- lutetium-doped Hf0.5Zr0.5O2 in the polar Pca2_1 phase, Lu on 6.25% of cation sites with compensating V_O on 1.56% of O sites, (111) film at -2% biaxial strain, one quasi-random Hf15Zr15Lu2O63 cell, single domain, axis 1 the long one and 3 along the polarization as counted from fluorite: DFT-LDA (remark: not checked against measurements) elastic stiffness coefficient c11 (Voigt notation) 430 GPa, elastic stiffness coefficient c22 (Voigt notation) 407 GPa, elastic stiffness coefficient c33 (Voigt notation) 390 GPa, elastic stiffness coefficient c23 (Voigt notation) 146 GPa, elastic stiffness coefficient c13 (Voigt notation) 158 GPa, elastic stiffness coefficient c12 (Voigt notation) 196 GPa
- wurtzite AlN with In on 16.7% of the cation sites, with the dopants filling adjacent basal planes in turn, stress-free, Al40In8N48 cell, single domain: r²SCAN (remark: not checked against measurements) elastic stiffness coefficient c11 (Voigt notation) 355 GPa, elastic stiffness coefficient c12 (Voigt notation) 127 GPa, elastic stiffness coefficient c13 (Voigt notation) 104 GPa, elastic stiffness coefficient c33 (Voigt notation) 368 GPa, elastic stiffness coefficient c44 (Voigt notation) 98 GPa
- polar orthorhombic (Pca2_1) Hf0.5Zr0.5O2, Al on 6.25% of cation sites, Si on 3.12% of cation sites, compensating O vacancies on 1.56% of O sites, stress-free, one quasi-random Zr15Hf14Al2SiO63 cell, single domain, axis 1 the long one and 3 along the polarization as counted from fluorite: DFT-LDA (remark: not checked against measurements) elastic stiffness coefficient c11 (Voigt notation) 338 GPa, elastic stiffness coefficient c22 (Voigt notation) 397 GPa, elastic stiffness coefficient c33 (Voigt notation) 410 GPa, elastic stiffness coefficient c23 (Voigt notation) 145 GPa, elastic stiffness coefficient c13 (Voigt notation) 118 GPa, elastic stiffness coefficient c12 (Voigt notation) 138 GPa
- barium-doped Hf0.25Zr0.75O2 in the polar Pca2_1 phase, Ba on 6.25% of cation sites with compensating V_O on 3.12% of O sites, stress-free, one quasi-random Zr23Hf7Ba2O62 cell, single domain, axis 1 the long one and 3 along the polarization as counted from fluorite: r2SCAN+rVV10 (remark: not checked against measurements) elastic stiffness coefficient c11 (Voigt notation) 343 GPa, elastic stiffness coefficient c22 (Voigt notation) 316 GPa, elastic stiffness coefficient c33 (Voigt notation) 328 GPa, elastic stiffness coefficient c23 (Voigt notation) 103 GPa, elastic stiffness coefficient c13 (Voigt notation) 101 GPa, elastic stiffness coefficient c12 (Voigt notation) 125 GPa
- anion-substituted WZ Al0.75Sc0.25N ([As] = 2.08% of anions), stress-free, one quasi-random Al36Sc12N47As cell, single domain: r²SCAN (remark: not checked against measurements) elastic stiffness coefficient c11 (Voigt notation) 323 GPa, elastic stiffness coefficient c12 (Voigt notation) 145 GPa, elastic stiffness coefficient c13 (Voigt notation) 121 GPa, elastic stiffness coefficient c33 (Voigt notation) 254 GPa, elastic stiffness coefficient c44 (Voigt notation) 103 GPa
- lead-doped Hf0.5Zr0.5O2 in the polar Pca2_1 phase, Pb on 6.25% of cation sites with compensating V_O on 3.12% of O sites, stress-free, one quasi-random Hf15Zr15Pb2O62 cell, single domain, axis 1 the long one and 3 along the polarization as counted from fluorite: r²SCAN (remark: not checked against measurements) elastic stiffness coefficient c11 (Voigt notation) 330 GPa, elastic stiffness coefficient c22 (Voigt notation) 343 GPa, elastic stiffness coefficient c33 (Voigt notation) 345 GPa, elastic stiffness coefficient c23 (Voigt notation) 112 GPa, elastic stiffness coefficient c13 (Voigt notation) 93 GPa, elastic stiffness coefficient c12 (Voigt notation) 118 GPa
- chromium-doped Hf0.5Zr0.5O2 in the polar Pca2_1 phase, Cr on 6.25% of cation sites with compensating V_O on 1.56% of O sites, stress-free, one quasi-random Hf15Zr15Cr2O63 cell, single domain, axis 1 the long one and 3 along the polarization as counted from fluorite: HSE (remark: not checked against measurements) elastic stiffness coefficient c11 (Voigt notation) 325 GPa, elastic stiffness coefficient c22 (Voigt notation) 396 GPa, elastic stiffness coefficient c33 (Voigt notation) 378 GPa, elastic stiffness coefficient c23 (Voigt notation) 127 GPa, elastic stiffness coefficient c13 (Voigt notation) 90 GPa, elastic stiffness coefficient c12 (Voigt notation) 130 GPa
- orthorhombic Pca21 HfO2 in which Ce occupies 12.5% of the cation sites as a cluster of neighbouring dopants, stress-free, Hf28Ce4O64 cell, single domain, axis 1 the long one and 3 along the polarization as counted from fluorite: GGA-PBEsol (remark: not checked against measurements) elastic stiffness coefficient c11 (Voigt notation) 358 GPa, elastic stiffness coefficient c22 (Voigt notation) 385 GPa, elastic stiffness coefficient c33 (Voigt notation) 377 GPa, elastic stiffness coefficient c23 (Voigt notation) 135 GPa, elastic stiffness coefficient c13 (Voigt notation) 121 GPa, elastic stiffness coefficient c12 (Voigt notation) 147 GPa
- AlN (wurtzite), In content 12.5% and La content 12.5% of cation sites, stress-free, one quasi-random Al36In6La6N48 cell, single domain: DFT-LDA (remark: not checked against measurements) elastic stiffness coefficient c11 (Voigt notation) 285 GPa, elastic stiffness coefficient c12 (Voigt notation) 131 GPa, elastic stiffness coefficient c13 (Voigt notation) 110 GPa, elastic stiffness coefficient c33 (Voigt notation) 286 GPa, elastic stiffness coefficient c44 (Voigt notation) 76 GPa
- Al0.67Sc0.33N (wurtzite), Zn content 8.33% and Ti content 8.33% of cation sites, stress-free, one quasi-random Al24Sc16Ti4Zn4N48 cell, single domain: DFT-LDA (remark: not checked against measurements) elastic stiffness coefficient c11 (Voigt notation) 293 GPa, elastic stiffness coefficient c12 (Voigt notation) 168 GPa, elastic stiffness coefficient c13 (Voigt notation) 147 GPa, elastic stiffness coefficient c33 (Voigt notation) 123 GPa, elastic stiffness coefficient c44 (Voigt notation) 102 GPa
- Si-doped polar orthorhombic HfO2 (Pca2₁) with Si on 6.25% of cation sites, (001) film at 0% biaxial strain, one quasi-random Hf30Si2O64 cell, single domain, axis 1 the long one and 3 along the polarization as counted from fluorite: GGA-PBEsol (remark: not checked against measurements) elastic stiffness coefficient c11 (Voigt notation) 296 GPa, elastic stiffness coefficient c22 (Voigt notation) 372 GPa, elastic stiffness coefficient c33 (Voigt notation) 374 GPa, elastic stiffness coefficient c23 (Voigt notation) 132 GPa, elastic stiffness coefficient c13 (Voigt notation) 87 GPa, elastic stiffness coefficient c12 (Voigt notation) 120 GPa
- wurtzite AlN alloyed with Sc at 8.33% of the cation sites, (0001) film at +3% biaxial strain, one quasi-random Al44Sc4N48 cell, single domain: GGA-PBEsol (remark: not checked against measurements) elastic stiffness coefficient c11 (Voigt notation) 310 GPa, elastic stiffness coefficient c12 (Voigt notation) 107 GPa, elastic stiffness coefficient c13 (Voigt notation) 113 GPa, elastic stiffness coefficient c33 (Voigt notation) 216 GPa, elastic stiffness coefficient c44 (Voigt notation) 119 GPa
- AlN (wurtzite), Sr content 12.5% and Zr content 12.5% of cation sites, stress-free, one quasi-random Al36Sr6Zr6N48 cell, single domain: HSE (remark: not checked against measurements) elastic stiffness coefficient c11 (Voigt notation) 278 GPa, elastic stiffness coefficient c12 (Voigt notation) 125 GPa, elastic stiffness coefficient c13 (Voigt notation) 108 GPa, elastic stiffness coefficient c33 (Voigt notation) 255 GPa, elastic stiffness coefficient c44 (Voigt notation) 81 GPa
- wurtzite Zn0.67Mg0.33O with Li on 4.17% of the cation sites and compensating vacancies on 2.08% of the O sites, stress-free, one quasi-random Zn30Mg16Li2O47 cell, single domain: GGA-PBEsol (remark: not checked against measurements) elastic stiffness coefficient c11 (Voigt notation) 182 GPa, elastic stiffness coefficient c12 (Voigt notation) 106 GPa, elastic stiffness coefficient c13 (Voigt notation) 94 GPa, elastic stiffness coefficient c33 (Voigt notation) 169 GPa, elastic stiffness coefficient c44 (Voigt notation) 39 GPa
- AlN (wurtzite), Be content 8.33% and Sn content 8.33% of cation sites, stress-free, one quasi-random Al40Be4Sn4N48 cell, single domain: DFT-LDA (remark: not checked against measurements) elastic stiffness coefficient c11 (Voigt notation) 373 GPa, elastic stiffness coefficient c12 (Voigt notation) 136 GPa, elastic stiffness coefficient c13 (Voigt notation) 112 GPa, elastic stiffness coefficient c33 (Voigt notation) 344 GPa, elastic stiffness coefficient c44 (Voigt notation) 107 GPa
- polar orthorhombic (Pca21) Hf0.5Zr0.5O2 with Ge on 6.25% of the cation sites, stress-free, one quasi-random Hf15Zr15Ge2O64 cell, single domain, axis 1 the long one and 3 along the polarization as counted from fluorite: DFT-LDA (remark: not checked against measurements) elastic stiffness coefficient c11 (Voigt notation) 358 GPa, elastic stiffness coefficient c22 (Voigt notation) 392 GPa, elastic stiffness coefficient c33 (Voigt notation) 391 GPa, elastic stiffness coefficient c23 (Voigt notation) 138 GPa, elastic stiffness coefficient c13 (Voigt notation) 117 GPa, elastic stiffness coefficient c12 (Voigt notation) 144 GPa